DFT results

Calculations on Si incorporated on the Ga sublattice (Si(Ga)) in indium gallium zinc oxide (ZnInGaO4) (space group R3m) (ordered model, charge +1) with DFT (PBEsol) yield a distance from Si to O (the 3 nearest O) of 1.73 Å, a stretching force constant between Si and O (the 3 nearest O) of 10.9 eV/Å², a distance from Si to O (the 4th nearest O) of 1.82 Å, a stretching force constant between Si and O (the 4th nearest O) of 3.6 eV/Å², a distance from Si to O (the 5th nearest O) of 1.84 Å and a stretching force constant between Si and O (the 5th nearest O) of 2.9 eV/Å².